## Si27C18O45H54 model of organosilicate glass (SiCOH) with a methyl-to-silicon ratio of 2:3, one H2 molecule, at one cell's bottleneck, in a ring of 11 Si and 11 O atoms, centred 1.8 Å from the nearest atom of the undisturbed glass, closest contact H to O 2.29 Å
r2SCAN on r2SCAN+rVV10 geometries results
remark: not checked against measurements; the glass is a bond-switching model; the top is approximate, as no saddle converged
energy barrier for permeation from the gas phase to the highest saddle point on the most favourable path through the glass: 0.36 eV
migration energy Em (deepest site to the peak of the lowest-barrier path across the glass): 0.39 eV

## amorphous SiO2, one Xe atom, at one cell's bottleneck, in a ring of 8 Si and 8 O atoms, centred 2.06 Å from the nearest atom of the undisturbed glass, closest contact Xe to O 2.79 Å
r2SCAN+rVV10 results
remark: not checked against measurements; a learned potential made the glass
energy barrier for permeation from the gas phase to the highest saddle point on the most favourable path through the glass: 2.44 eV
migration energy Em (deepest site to the peak of the lowest-barrier path across the glass): 2.74 eV
zero-point energy correction to the permeation barrier: 0.02 eV